HSE06 hybrid DFT predicts that AuCu2Li (space group I-4m2, no. 119) has a volume per atom of 13.6 Å^3/atom.
MACE-MPA-0 (machine-learned potential) gives AgCd2InS4 (space group Cm, no. 8) a volume per atom of 25.9 Å^3/atom.